Computed values

[PET-OMAD-S (machine-learned potential)] CdTiBr6 in R-3: polycrystalline shear modulus in the Voigt-Reuss-Hill approximation = 14.31 GPa, Young's modulus (Voigt–Reuss–Hill average) = 35.97 GPa, C11 = 40.74 GPa, C12 = 11.76 GPa, C13 = 17.14 GPa, C33 = 50.67 GPa